Simulation summary

In2Ga2SeSTe2, sheet
functional: LDA
remark: doubtful: it includes the strain energy of another functional's geometry
mixing enthalpy ΔH_mix with respect to InGaSeTe and InGaSTe in the same 2D structure: -0.804 meV atom⁻¹